Calculated properties

According to transition-state theory on optB88-vdW//r2SCAN+rVV10, the reaction [C5H7O2]* + Ru(cymene)(chd) → [C5H7O2]Ru(cymene)* + chd (Ru(cymene)(chd) = (1,3-cyclohexadiene)(p-cymene)ruthenium) at a full inhibitor layer of acetylacetone (enol) (bound by Hacac → C5H7O2* + ½ H2; 3.4 per nm²), less one molecule per cell, on bare TiN(100) (1.78 nm² cell, gas at 10 Pa) (remark: not checked against measurements; a higher saddle may lie on the way; from a constrained structure, not a true saddle; its electronic state is in doubt; with estimated vibrations) has a Arrhenius activation energy of the reaction from the adsorbed state (250 °C) of 2.73 eV and a log10 of the rate constant of the reaction from the adsorbed state in s⁻¹ (250 °C) of -13.7.
According to transition-state theory on r2SCAN+rVV10, HfCl4 adsorbed on a full inhibitor layer of phenol (bound by phenol → C6H5O* + H*; 1.7 per nm²) on amorphous Si3N4, surface groups: 4.3 NH2/nm² + 4.3 NH/nm² (1.16 nm² surface unit cell) (remark: not checked against measurements; one patch of a glass that a learned potential made; the slab has a lower form; with estimated vibrations) has a Arrhenius activation energy of molecular desorption (250 °C) of 1.96 eV, a log10 of the prefactor of molecular desorption in s⁻¹ (250 °C) of 18.8, a log10 of the rate constant of molecular desorption in s⁻¹ (150 °C) of -4.6, a log10 of the rate constant of molecular desorption in s⁻¹ (250 °C) of -0.1 and a log10 of the rate constant of molecular desorption in s⁻¹ (350 °C) of 2.9.
At the ωB97M-V//r2SCAN+rVV10 level, the reaction O-H* + Cu(hfac)2 → O-Cu(hfac)* + Hhfac (Cu(hfac)2 = bis(hexafluoroacetylacetonato)copper) on SiOCH model surface of methylated a-SiO2 (2.8 Si-CH3/nm², 1.4 OH/nm²) (2.90 nm² surface unit cell) (remark: not checked against measurements; one patch of a glass that a learned potential made; the slab may have a lower form) shows a reaction energy (from the separated reactants to the separated products) of 0.37 eV.
According to r2SCAN+rVV10, the reaction C5H14NSi* → CH2* + C4H12NSi* at a full inhibitor layer of (dimethylamino)trimethylsilane (bound by SiMe3(NMe2) → SiC5H14N* + ½ H2; 2.0 per nm²) on bare Cu(100) slab (1.01 nm² surface unit cell) (remark: an unconfirmed saddle) has a Si-C distance at the transition state (a bond that the reaction breaks) of 2.54 Å and a lower bound on the transition state's imaginary frequency of 66 cm-1.
At the r2SCAN+rVV10 level, (2,4-dimethylpentadienyl)(ethylcyclopentadienyl)ruthenium adsorbed on amorphous WO3 with 4.1 × 10¹⁴ OH/cm² (model of W native oxide) (1.46 nm² surface unit cell) (remark: one patch of a glass that a learned potential made) shows a change in the cell's dipole moment on adsorption (positive if its positive end points outward) of 0.65 e Å, a zero-point correction to the adsorption energy of 0.06 eV and a harmonic entropy of adsorption (250 °C, 1 bar) of -201 J/(mol K).
At the rev-vdW-DF2//r2SCAN+rVV10 level, the reaction CH3O3S* + H2 → MeSO3H + H* at a full inhibitor layer of methanesulfonic acid (bound by MeSO3H → CH3SO3* + ½ H2; 5.9 per nm²) on bare Mo(110) (1.54 nm² cell) (remark: r2SCAN+rVV10 missed its lab check on layers' densities and losses) shows a reaction energy (from the separated reactants to the adsorbed products) of 0.18 eV, a reaction energy (from the separated reactants to the separated products) of 1.30 eV and a desorption energy of the gaseous product of 1.12 eV.
At the r2SCAN+rVV10 level, the reaction Co(CO)3(NO) → Co(CO)3* + NO* on bare Ru(0001) slab (1.01 nm² surface unit cell) (remark: this method missed its lab check on barriers; the saddle may be that of another motion) shows an activation barrier (from the adsorbed state) of 0.43 eV and a transition-state energy (relative to the separated reactants) of -3.73 eV.
According to transition-state theory on HSE06-D3(BJ)//r2SCAN+rVV10, HfCl4 adsorbed on a full inhibitor layer of ethanol (bound by EtOH + OH* → C2H5O* + H2O; 3.4 per nm²) on model native oxide of Mo: a-MoO3, 4.1 OH nm⁻² (surface cell area 1.46 nm², p = 10 Pa) (remark: not checked against measurements; one patch of a glass that a learned potential made; with estimated vibrations) has a log10 of the equilibrium fractional coverage by the intact molecule, ignoring reactions (250 °C) of 0.0.
According to transition-state theory on r2SCAN+rVV10, the reaction Mo(NtBu)2(NMe2)2 → Mo(NtBu)(NMe2)2* + NtBu* (Mo(NtBu)2(NMe2)2 = bis(tert-butylimido)bis(dimethylamido)molybdenum) at a full inhibitor layer of butanethiol (bound by BuSH → C4H9S* + ½ H2; 6.1 per nm²) on bare W(110) slab (surface cell area 1.48 nm², p = 10 Pa) (remark: not checked against measurements; a surface atom is drawn up, over an unknown barrier; from a constrained structure, not a true saddle; the final products' energy is unknown; the top may be a constrained point on the way into the layer; with estimated vibrations) has a log10 of the net rate per site in s⁻¹, ignoring competing reactions (150 °C) of -114.5, a log10 of the net rate per site in s⁻¹, ignoring competing reactions (250 °C) of -93.9 and a log10 of the net rate per site in s⁻¹, ignoring competing reactions (350 °C) of -79.9.
According to transition-state theory on optB88-vdW//r2SCAN+rVV10, the reaction MoH2(C5H5)* + H2 → MoH3* + CpH on hydroxylated monoclinic ZrO2(-111), with 4.5 bridging OH per nm², carrying the product of O-H* + MoCp2H2 → O-MoH2(C5H5)* + CpH (1.33 nm² cell, gas at 10 Pa) (remark: not checked against measurements; the saddle covers only part of the step) has a log10 of the net rate per site in s⁻¹, ignoring competing reactions (150 °C) of -12.6, a log10 of the net rate per site in s⁻¹, ignoring competing reactions (250 °C) of -8.8, a log10 of the net rate per site in s⁻¹, ignoring competing reactions (350 °C) of -6.2 and a log10 of the net rate per site in s⁻¹, ignoring competing reactions (450 °C) of -4.4.
According to rev-vdW-DF2//r2SCAN+rVV10, the reaction O-H* + Hf(OiPr)4 → O-Hf(OiPr)3* + iPrOH (Hf(OiPr)4 = tetraisopropoxohafnium) at a full inhibitor layer of (dimethylamino)trimethylsilane (bound by SiMe3(NMe2) + H* → SiC3H9* + C2H7N; 2.5 per nm²) on amorphous HfO2 film surface with an areal OH density of 6.7/nm² (1.19 nm² surface unit cell) (remark: not checked against measurements; a surface atom is drawn up, over an unknown barrier; one patch of a glass that a learned potential made) has a reaction energy (from the separated reactants to the adsorbed products) of -0.20 eV and a reaction energy (from the separated reactants to the separated products) of 0.37 eV.
According to r2SCAN+rVV10, tetrakis(dimethylamido)hafnium adsorbed on a full inhibitor layer of aniline (bound by aniline → aniline*; 0.9 per nm²) on amorphous Al2O3 with 7.2 × 10¹⁴ F atoms/cm² (1.11 nm² surface unit cell) (remark: one patch of a glass that a learned potential made; the slab has a lower form) has a shortest distance from the molecule's Hf to the surface's F of 2.29 Å, a shortest distance from the molecule's N to the surface's Al of 2.04 Å, a height of the precursor's Hf above the undisturbed layer's top heavy atom of 0.8 Å and a net Bader charge of the adsorbed molecule of 0.03 e.
At the optB88-vdW//r2SCAN+rVV10 level, the reaction Ru(tmm)(CO)3 → Ru(tmm)(CO)2* + CO (Ru(tmm)(CO)3 = tricarbonyl(trimethylenemethane)ruthenium) on hydroxylated rutile SnO2(110), with 4.7 terminal OH and 4.7 bridging OH per nm² (1.29 nm² cell) (remark: r2SCAN+rVV10 missed its lab check on barriers; sensitive to the slab's thickness) shows an activation barrier (from the adsorbed state) of 1.52 eV and a transition-state energy (relative to the separated reactants) of 0.89 eV.